TiNbMn4 [F-43m] by LDA+SOC -> magnetic moment 0.3 μB per atom
Sr3FeNb2O9 [P-3m1] by HSE06 -> magnetic moment 0.3 μB per atom
wurtzite MnTe [P63mc] by WC (remark: not the ground state) -> magnetic moment 2.5 μB per atom
tetragonal Fe3Co4Si [I4/mmm] by GGA-PBEsol -> magnetic moment 1.7 μB per atom